formula & space group & case & theory & remark & result & experiment \\
\hline
La3ZnN2 & P63/mmc & - & DFT-r2SCAN & - & shear modulus of elasticity 33 GPa; Young modulus 85 GPa & - \\
Pb4Zr3TiO12 & R3m & - & HSE06, of the electrons alone, at long wavelengths & - & refractive index 2.291; birefringence δ 0.078 & - \\
PrSiS3 & P21/c & - & r2SCAN+rVV10 & - & K_0 56 GPa & - \\
Ag2Cr3Hf4Si3O24 & P1 & - & DFT-r2SCAN & - & ΔE vs. competing phases 63 meV per atom & - \\
Al2SiAs2Se2 & P-42m & - & r2SCAN+rVV10 & - & formation enthalpy -0.55 eV per atom & - \\
Ba3BiFeTi3O12 & R3m & - & r2SCAN+U & - & D_calc 6.45 g/cc; ΔE vs. competing phases 7 meV per atom & - \\
PtSiS3 & C2/m & wavelength: 355, thickness: 2000, diameter: 50, bias: 3, gap: HSE06, bands: semilocal, electron mobility: 300 & a photodiode's simulation (drift-diffusion from r2SCAN+rVV10 and HSE06, with an input set by hand) & with an input set by hand & photodiode cut-off frequency 9.66 GHz; QE at 355 nm 100 %; η × f_3dB 9.66 GHz; photodiode saturation current density 388.8 A/cm² & - \\
Hf2ZrN4 & Cmcm & - & DFT-r2SCAN & - & r2SCAN λ_ep at 0.1 e⁻/atom doping 0.43; logarithmic moment ω_log of the r2SCAN Eliashberg spectral function at a doping level of 0.1 e⁻/atom 29.6 meV; anisotropic T_c at a doping of 0.1 electrons per atom (r2SCAN) 1.8 K; T_c at 0.1 e/atom electron doping (r2SCAN) 1.8 K & - \\
TiW18O38 & C2/m & - & DFT-r2SCAN & - & atomic volume 11.1 Å³/atom & - \\
BiRe2O6 & C2/c & - & DFT-r2SCAN & - & D_calc 10.26 g/cc; ΔE vs. competing phases -10 meV per atom; energy of cohesion 5.38 eV per atom; N(E_F) 0.25 per eV per atom & - \\
CuTaO3 & R-3 & - & r2SCAN+U & - & maximum zone-center phonon frequency without the nonanalytic correction 746 cm⁻¹; strength of the most intense infrared absorption line normalised to the summed strength of all lines 37 %; IR intensity of the strongest mode 1740 km/mol per formula unit; total integrated infrared absorption intensity per unit volume 80.08 km/mol per Å³; ν (strongest IR line) 264 cm⁻¹ & - \\
Li5Si2B12 & C2 & - & DFT-r2SCAN & - & attenuation length at a wavelength of 30.4 nm from time-dependent DFT 93.4 nm; attenuation length at a wavelength of 58.4 nm from time-dependent DFT 18.2 nm; R(30.4 nm) from TDDFT 0.36 %; R(58.4 nm) from TDDFT 11.0 % & - \\
PrNi2Pd2Al & Cmmm & - & phonons alone in r2SCAN, at 300 K & - & electronic mean free path ℓ at T = 300 K calculated with r²SCAN 14.5 nm & - \\
Mn2SnS4 & Cmmm & - & DFT-r2SCAN & - & thermal-conductivity-weighted median phonon mean free path at 300 K from r2SCAN BTE calculations 27.0 nm; four-phonon contribution to the total scattering rate of heat-carrying phonons at 300 K (BTE, r2SCAN) 7.7 % & - \\
Y5Ge2O12 & C2/m & - & DFT-r2SCAN & - & formation enthalpy -3.15 eV per atom & - \\
ordered Cd0.4Zn0.6In0.2Ga0.8AsS & Pm & - & DFT-HSE06 & - & hole Fermi surface complexity factor (HSE06) 3.4; HSE06 hole effective mass along the lightest direction 0.11 mₑ; minimum vertical separation between the two highest valence bands near the VBM (HSE06) 0.28 eV; assured N_v*K* for holes (HSE06) 3.4; assured valence-band density of states effective mass at the HSE06 level 0.60 mₑ & - \\
AgPa3O2N4 & R-3m & - & DFT-r2SCAN & - & shear modulus of elasticity 49 GPa; Young modulus 135 GPa & - \\
MgTi2N3 & P-3m1 & - & DFT-r2SCAN & - & D_calc 4.64 g/cc; ΔE vs. competing phases 4 meV per atom; energy of cohesion 5.94 eV per atom; N(E_F) 0.19 per eV per atom & - \\
Zn7(CN2)6(OH)F & Cm & - & r2SCAN+rVV10 & - & net magnetization 0.00 μ_B/atom & - \\
HgAsP & R3m & - & r2SCAN+rVV10 & - & formation enthalpy 0.06 eV per atom & - \\
HgIn4Br5 & P4/m & - & Meep, on r2SCAN+rVV10 & - & image contrast of the mask's dense lines 93.8 %; mask-induced best-focus difference between two pitches 10.2 nm & - \\
Fe2O3 & C2/m & wavelength: 193 & HSE06 with independent particles, at long wavelengths & - & HSE06 independent-particle refractive index in the long-wavelength limit 2.15; static-limit birefringence Δn(0) at the HSE06 independent-particle level 0.051 & Fe2O3 (hematite, R-3c): refractive index = 2.9 (visible light, approximate average value), size of the birefringence = 0.28 (at 589 nm, uniaxial negative) \\
Na7As & P4/mmm & - & DFT-r2SCAN & - & spectral bandwidth of optical hyperbolicity 0.00 eV; C* 4; perceptual lightness L* 75; redness (a*) -1; b* (yellowness/blueness) 3; smallest principal plasma frequency ħω_p 2.30 eV & - \\
KIn3S5 & R32 & - & r2SCAN+rVV10 & - & net magnetization 0.00 μ_B/atom & - \\
HfTiN2 & I41/amd & - & DFT-r2SCAN & - & atomic volume 10.7 Å³/atom & - \\
Ni2MnCl6 & P-3m1 & - & r2SCAN+U+rVV10 & - & formation enthalpy -1.23 eV per atom & - \\
ScNiZn & Cmcm & - & DFT-r2SCAN & - & intrinsic resistivity at 300 K 17.2 μΩ-cm & - \\
ScRh(BO3)2 & R-3 & temperature: 300 & DFT-HSE06 & - & BTE-predicted c-direction phonon thermal conductivity κ_ph at 300 K in HSE06 21.10 W/(m·K) & - \\
PbCd6O8 & Fm-3m & - & DFT-HSE06 & - & formation enthalpy -0.98 eV per atom & - \\
RaNbO3 & P63/mmc & - & r2SCAN, from the optical spectrum & - & intraband plasma frequency 2.50 eV & - \\
ordered Cs3CuSiTe3.5Se0.5 & Cm & - & DFT-r2SCAN & - & calculated VBM–CBM gap 1.32 eV & - \\
Li8Cu3AlSi4 & P-43m & - & DFT-r2SCAN & - & calculated VBM–CBM gap 0.00 eV & - \\